Task: estimate the r2SCAN result for tetragonal Pd4Sr2GeP3 (space group P-4m2, no. 115).
Answer: orbital-resolved DOS at EF for Sr 4d (eV⁻¹ per Sr atom) 0.37, orbital-resolved DOS at EF for Pd 4d (eV⁻¹ per Pd atom) 0.44, orbital-resolved DOS at EF for Ge 4s (eV⁻¹ per Ge atom) 0.14, orbital-resolved DOS at EF for Ge 4p (eV⁻¹ per Ge atom) 0.36 and orbital-resolved DOS at EF for P 3p (eV⁻¹ per P atom) 0.64

Task: estimate the r2SCAN+rVV10 result for trigonal InAgS2 (space group P3m1, no. 156).
Answer: formation energy -0.44 eV atom⁻¹

Task: estimate the r2SCAN with spin–orbit coupling result for monoclinic Cs2P3Se6 (space group P21/c, no. 14).
Answer: hole-band spin splitting 0.00 meV, valence-band spin-splitting strength αv 0.00 eV Å, spin-splitting energy ΔE (CB) 0.00 meV and k-linear conduction-band spin-splitting coefficient 0.00 eV Å

Task: estimate the r2SCAN+U result for monoclinic MoTl4F7 (space group C2/m, no. 12).
Answer: largest magnetic moment from the spin density integrated over an atomic sphere 1.73 μ_B

Task: estimate the r2SCAN result for orthorhombic AlPtFe (space group Cmcm, no. 63).
Answer: average partial charge on iron by Bader partitioning 0.16 e, average partial charge on platinum by Bader partitioning -2.12 e and average partial charge on aluminum by Bader partitioning 1.96 e

Q: What does r2SCAN shifted to the HSE06 gap give for tetragonal CaNa2F4 (space group I41/amd, no. 141)?
A: The index of refraction at 589 nm for light polarized perpendicular to the c-axis is 1.40 and the refractive index at 589 nm for light polarized along c is 1.39.

Q: What does HSE06 give for monoclinic RbAlBP2O9H (space group P21/c, no. 14)?
A: The computed direct band gap is 7.24 eV and the computed band gap in the presence of spin-orbit coupling is 7.24 eV.

Q: What does r2SCAN give for orthorhombic WSc3C3 (space group Cmcm, no. 63)?
A: The computed band gap in the presence of spin-orbit coupling is 0.00 eV.

Q: What does r2SCAN give for LiTlP2O7 (space group P21)?
A: The average Bader volume of Li is 3.4 Å3, the average Bader volume of Tl is 15.3 Å3, the average Bader volume of P is 2.8 Å3 and the average Bader volume of O is 16.5 Å3.

Task: estimate the r2SCAN+rVV10 shifted to the HSE06 gap result for triclinic C18H13BrS (space group P-1, no. 2).
Answer: long-wavelength refractive index 1.92, high-frequency dielectric constant 3.68, n at 589 nm 2.00, static electronic birefringence 0.295, birefringence (λ = 589 nm) 0.351 and Abbe number 15

Task: estimate the r2SCAN result for orthorhombic SnRh5Sc6 (space group Immm, no. 71).
Answer: computed band gap in the presence of spin-orbit coupling 0.00 eV

Q: What does r2SCAN give for ScFe3 (space group R-3m)?
A: The magnetic moment per atom is 1.56 Bohr magnetons per atom.

Task: estimate the r2SCAN result for rhombohedral Sn4AgIr2 (space group R-3m, no. 166).
Answer: unscreened free-electron (Drude) plasma energy 5.37 eV, minimum unscreened ħω_p over polarizations 2.92 eV, lowest plasmon energy ħω_pl 15.18 eV, −Re(ε)/Im(ε) at a wavelength of 633 nm 0.14, fraction of incident sunlight absorbed by an opaque specimen 41 % and luminous transmittance of a 10 nm thick film 32 %

Q: What does r2SCAN+rVV10 give for monoclinic C18H8N5S2 (space group P21/m, no. 11)?
A: The unscreened free-electron (Drude) plasma energy is 0.77 eV, the minimum unscreened ħω_p over polarizations is 0.09 eV, the lowest plasmon energy ħω_pl is 0.68 eV, the optical transparency window width ΔE above the plasmon is 0.45 eV, the fraction of incident sunlight absorbed by an opaque specimen is 81 % and the luminous transmittance of a 10 nm thick film is 89 %.

Q: What does r2SCAN give for tetragonal CuFeSb (space group P4/nmm, no. 129)?
A: The Sb 5p PDOS per atom integrated over occupied states is 3.8 and the EF-referenced center of mass of the occupied Sb 5p partial DOS is -3.89 eV.

Task: estimate the HSE06 result for Li2CoSi2O6 (space group Fdd2).
Answer: computed band gap Eg 5.13 eV

Task: estimate the r2SCAN+rVV10 result for orthorhombic C (space group Immm, no. 71).
Answer: average partial charge on carbon by Bader partitioning 0.00 e

Task: estimate the r2SCAN+rVV10 result for tetragonal HfCs4S4 (space group I-42m, no. 121).
Answer: average partial charge on cesium by Bader partitioning 0.80 e, average partial charge on hafnium by Bader partitioning 2.06 e and average partial charge on sulfur by Bader partitioning -1.31 e

Task: estimate the HSE06 result for C6H17BClN (space group P21).
Answer: computed band gap Eg 7.22 eV

Task: estimate the r2SCAN result for orthorhombic FeCr2Ge (space group Ama2, no. 40).
Answer: density of states at the Fermi level 0.54 per eV per atom

Q: What does r2SCAN+rVV10 give for Ba5RhBr5 (space group C2/m)?
A: The me* (2° from [101]) is 1.8 m₀, the conduction-band effective mass at 21° from the c axis is 4.8 m₀ and the effective mass of electrons along the crystallographic b axis is 5.1 m₀.

Task: estimate the r2SCAN+U shifted to the HSE06 gap result for triclinic IrMnAc2O8 (space group P-1, no. 2).
Answer: computed blueshift of the absorption onset from the bandgap 0.03 eV, direct absorption edge (α = 10 μm⁻¹) 1.94 eV and maximum theoretical PV efficiency for a 0.5-micrometer-thick absorber (direct absorption only) 32.2 %

Q: What does r2SCAN give for KLaF4 (space group Pnma)?
A: The size of the La NMR quadrupolar coupling CQ is 22.3 MHz and the max. NQR freq. (La) is 4.64 MHz.

Q: What does HSE06 give for delafossite AlAuO2 (space group R-3m, no. 166)?
A: The computed band gap Eg is 1.74 eV.